{"formula": "β-Si3N4(0001) with surface group densities of 6.0 nm⁻² (OH) and 6.0 nm⁻² (NH)", "case": "reaction Ru(PhEt)(Et-chd) → RuC8H12(H)* + C8H10* (addition of the surface's N-H to its Et-chd ligand and its Ru, with what it took from the surface in brackets, in which further bonds part too; Ru(PhEt)(Et-chd) = (1-ethyl-1,4-cyclohexadiene)(ethylbenzene)ruthenium), 1.50 nm² cell", "xc": "rev-vdW-DF2//r2SCAN+rVV10", "remark": "r2SCAN+rVV10 missed its lab check on barriers; a higher saddle may lie on the way; a lower path may exist; a spin crossing wasn't calculated; the slab has a lower form", "ΔE‡ (from the adsorbed state) [eV]": 2.71, "transition-state energy relative to the separated reactants [eV]": 1.95}
{"formula": "wurtzite GaN co-doped with Mg (12.5% of cation sites) and Hf (12.5% of cation sites)", "case": "stress-free, one quasi-random Ga36Mg6Hf6N48 cell, single domain", "xc": "DFT (PBEsol)", "remark": "not checked against measurements", "elastic modulus C11 [GPa]": 287, "elastic modulus C12 [GPa]": 128, "elastic modulus C13 [GPa]": 107, "elastic modulus C33 [GPa]": 260, "elastic modulus C44 [GPa]": 77}
{"formula": "amorphous In-Ga oxide (In:Ga = 2:1)", "case": "Ga atom (bonded to 4 O at 1.82 to 1.90 Å), defect-free, quenched sample 1", "xc": "r2SCAN with semicore states", "remark": "such values missed their lab check; a learned potential made the glass", "NQCC C_Q for Ga-71 [MHz]": 17.3}
{"formula": "RuCp2 adsorbed on bare monoclinic ZrO2(-111)", "case": "coverage 0.75 per nm², intact", "xc": "RPBE-D3//r2SCAN+rVV10", "remark": "not checked against measurements", "electronic adsorption energy ΔE_ads, exothermic negative [eV]": -0.76}
{"formula": "gas-phase reaction [Ba(OtBu)2]2 → 2 Ba(OtBu)2", "xc": "ωB97M-V//PBE0-D3(BJ)", "remark": "not checked against measurements", "heat of dissociation at 298 K [kJ mol⁻¹]": 231.1, "ΔG_rxn at 298 K and 1 bar [kJ mol⁻¹]": 158, "ΔG_rxn at 500 K and 1 bar [kJ mol⁻¹]": 106, "ΔG_rxn at 700 K and 1 bar [kJ mol⁻¹]": 54}
{"formula": "interstitial B at the coincidence interface of RuAl(110) with Si-terminated 3C-SiC(111)", "case": "one solute atom per 1.64 nm², matched at 13:20 surface cells, rotated by 16.1°, SiC strained by 0.8% and -1.3%", "xc": "DFT (r2SCAN)", "remark": "not checked against measurements; an idealized interface, with no sites tried inside the SiC; the host has moments that may be an artifact; a lower, rearranged form isn't counted; includes a transfer of charge that parted faces wouldn't have", "free-surface segregation energy (interstitial, bulk RuAl reference, solute on the SiC fracture face, negative = binding) [eV]": -1.47}
{"formula": "cubic diamond (C)", "case": "substitutional Rh (Rh(C)), charge +1", "xc": "DFT (PBEsol)", "remark": "from a small supercell, whose images affect the defect strongly", "on-site IFC of Rh (isotropic) [eV/Å²]": 43.7}
{"formula": "the gas-phase abstraction Ni(tmeda)Cl2 + OH → Ni(CH3N(CH3)CH2CHN(CH3)CH3)Cl2 + H2O", "case": "tmeda: tetramethylethylenediamine", "xc": "ωB97X-D3(BJ)", "R_C–H (reacting bond in reactant 1) [Å]": 1.11, "BO_Mayer(C–H) of the reacting bond in reactant 1": 0.93, "q(Ni) (Hirshfeld, reactant 1) [e]": 0.28, "Hirshfeld (stockholder) charge on the carbon atom at the site of reaction in the first reactant [e]": -0.02}
{"formula": "alpha-quartz SiO2", "sg": "P3221", "case": "F on O's site next to Ge on Si's site, charge 0, spin 1/2, about C1 symmetry, nucleus: O with 2 Si at 1.62 Å, 3.24 Å from the atom with the most spin", "xc": "hybrid DFT (HSE06)", "¹⁷O A-tensor eigenvalue of smallest magnitude [MHz]": -8.46, "principal component of A(¹⁷O) with the second-largest magnitude [MHz]": -8.50, "principal component of A(¹⁷O) with the largest absolute value [MHz]": -14.4, "A_iso^core(¹⁷O) [MHz]": 1.23}
{"formula": "fluorinated monoclinic HfO2(-111), with 18.3 F per nm²", "case": "reaction Hf* + F* + Ga(NMe2)3(g) → Hf(NMe2)* + GaF(NMe2)2(g) at a top Hf atom (originally bonded to already come out onto the surface, 6.3 Å from its site, and has 6 F), in a rebuilt form of the surface, 1.31 nm² cell", "xc": "r2SCAN+rVV10", "remark": "not checked against measurements; the surface has many rebuilt forms, and lower ones may exist; the surface is metastable, as it has a lower form", "reaction energy of ligand uptake [eV]": 0.21}
{"formula": "gaseous Hf(NMe2)2⁺", "case": "doublet, cation of: bis(dimethylamido)hafnium", "xc": "ωB97X-D3(BJ)", "stockholder (Hirshfeld) charge on Hf [e]": 0.84, "Hirshfeld partial charge on each N(CH3)2 ligand [e]": 0.08, "Hirshfeld spin population on the Hf atom": 0.93, "Hirshfeld spin population of each N(CH₃)₂ group": 0.04}
{"formula": "clean RuAl(110) surface", "case": "Al atom (bonded to O and 2 C, and to 2 Ru of the surface) of intact adsorbed AlMe2(OiPr), coverage 1.00 per nm²", "xc": "RPBE ΔSCF on r2SCAN+rVV10 geometries", "remark": "its lab check passed, but had no case like this; at best metastable, as a reacted form is lower", "Al 2p3/2 chemical shift referenced to the substrate's own Al 2p3/2 line [eV]": 1.04}
{"formula": "clean (0001) surface of ruthenium", "case": "HfCl4 adsorbed, 1.01 nm² cell, gas at 10 Pa", "xc": "transition-state theory on r2SCAN+rVV10", "log₁₀ of the equilibrium fractional surface coverage of the undissociated molecule at 250 °C, reactions excluded": 0.0}
{"formula": "amorphous phase of In-Ga-Zn-O with 4:1:1 cation stoichiometry", "case": "O atom (bonded to 3 In and 1 Zn; 2.60 Å from the defect) at an O vacancy holding one H (charge -1; as H on metal; the missing O was bonded to 2 In, 1 Ga and 1 Zn; nearest metals Zn at 1.8 Å, In at 1.8 Å, Zn at 2.5 Å, In at 2.7 Å and In at 3.5 Å)", "xc": "HSE06 on r2SCAN geometries", "remark": "such values missed their lab check; a learned potential made the glass; it may ionize in a larger cell; metals trap two of the electrons, and in HSE06 such forms are almost never as stable as charge +1", "¹⁷O NMR quadrupolar coupling parameter C_Q [MHz]": -3.42}
{"formula": "a parallel bilayer of BN midway between Ab Bc and Ab Ca stacking", "case": "at +2% biaxial strain, sites lettered from the bottom, anions in capitals", "xc": "optB86b-vdW", "remark": "not checked against measurements; sensitive to the choice of valence shells", "energy relative to Ab Bc stacking [meV per unit cell]": 4.84, "van der Waals gap (distance between facing atomic planes) [Å]": 3.308}
{"formula": "hafnium nitride (HfN)", "sg": "No. 225", "case": "randomly placed Cl atoms on N sites, 12.0 per 100 lattice sites, or 24% of the N sites", "xc": "LDA on PBEsol geometries", "remark": "the lattice partly rebuilt itself on relaxing; a cell changed shape, which a film might not allow; not fully relaxed", "g(E_F), electronic density of states per atom at the Fermi level [states/(eV atom)]": 0.37}
{"formula": "Si(100) 2×1 with both atoms of every dimer bearing one Cl", "case": "etch step Cl2(g) → Cl (near the surface, with no covalent bond to it) + Cl (on a further Si), with none of the surface's bonds parted (the first reaction of Cl2 near the Si-Ge back bond of (*Ge)SiCl3; once the site has reacted with 2 Cl2; Ge in place of three of the site's Si neighbours), 1.18 nm² cell", "xc": "r2SCAN+rVV10", "remark": "this method missed its lab check on barriers; a higher saddle may lie on the way; another bond may react more easily; includes the strain of a crowded layer; the product is barely a minimum", "reverse activation barrier, E_a,rev [eV]": 0.02}
{"formula": "solid C12H27S3Sb (SMILES CC(C)(C)[S][Sb]([S]C(C)(C)C)[S]C(C)(C)C)", "case": "molecular crystal, space group P63, 2 formula units per primitive cell, an ordered model of a disordered crystal", "xc": "PBE0-D4//rev-vdW-DF2", "remark": "the same calculation in rev-vdW-DF2 missed its lab check on differences between like compounds", "ΔE_sub (static, no vibrations) [kJ mol⁻¹]": 114.4, "enthalpy of sublimation at 298 K, estimated as the static sublimation energy minus 2RT [kJ mol⁻¹]": 109.5, "D4 dispersion correction to the static sublimation energy [kJ mol⁻¹]": 121.9}
{"formula": "gas-phase reaction HfCpCl3 + cyclo[OSiH2OSiH2OSiH2] → Hf(OSiH2OSiH2OSiH2Cl)CpCl2", "case": "second reactant: a molecular model of a siloxane ring of three Si; surface modeled: silica", "xc": "ωB97X-D3(BJ)", "Hirshfeld atomic charge q(Hf) in the product [e]": 0.63, "q(Si) at the reaction center of the product molecule (Hirshfeld) [e]": 0.43}
{"formula": "Si_Ga at the 180° (21-30) domain wall in wurtzite GaN", "case": "an IDB* with a kink every 2½ cells, whose step moves those kinks, charge +1, one defect per 87 Å² of wall", "xc": "LDA on r2SCAN+rVV10 geometries", "remark": "not checked against measurements; uncorrected for its images' field, which can attract the wall", "domain-wall step barrier through the defect, easier direction [eV]": 1.567, "E_a for the wall step through the defect, harder direction [eV]": 1.569, "overall barrier to wall passage through the defect, lower-barrier direction [eV]": 1.567, "maximum cumulative energy rise as the domain wall passes the defect, harder direction [eV]": 1.629}
{"formula": "zinc blende GaN with Zn on 25% of the cation sites and Ti on 25% of the cation sites", "case": "stress-free, one quasi-random Ga24Zn12Ti12N48 cell", "xc": "HSE06 on r2SCAN+rVV10 geometries", "remark": "this method missed its lab check", "calculated band gap (counting any defect levels) [eV]": 2.14}
{"formula": "the reaction SiH2N(C(CH3)(NCH3))(CH3)* → Me-amd* + SiH2* on Ir(111)", "case": "Me-amd: N,N'-dimethylacetamidinate", "xc": "rev-vdW-DF2", "TS N···Si distance (bond cleavage) [Å]": 2.66, "imaginary frequency of the transition state (magnitude, rigid slab) [cm^-1]": 81, "Bader charge on the adsorbate in the transition state (net) [e]": 0.38, "ZPVE correction to the forward barrier height [eV]": -0.06}
{"formula": "reduced-density amorphous InGaZnO4 (ρ = 5.24 g cm⁻³)", "case": "O atom (bonded to 3 Ga; 2.84 Å from the defect) at interstitial H (charge -1; as H on metal; nearest metals Ga at 1.6 Å, Zn at 1.7 Å, In at 3.3 Å, Ga at 3.4 Å and In at 3.4 Å)", "xc": "DFT (r2SCAN)", "remark": "such values missed their lab check; a learned potential made the glass; usually not the lowest form at this charge", "¹⁷O NMR quadrupolar coupling parameter C_Q [MHz]": 5.35, "electric field gradient asymmetry parameter": 0.04}
{"formula": "SiC", "sg": "No. 186", "case": "Al on Si's site at the C core of the basal 30° Shockley partial, 4H polytype, Burgers vector 1/3⟨1-100⟩, line along ⟨11-20⟩, glide plane (0001), core structure: glide set, with its core atoms paired along the line, one defect per 12.3 Å of line", "xc": "DFT (r2SCAN)", "remark": "this method missed its lab check in Si", "defect–dislocation binding energy for q = -1, positive for attraction [eV]": 0.37}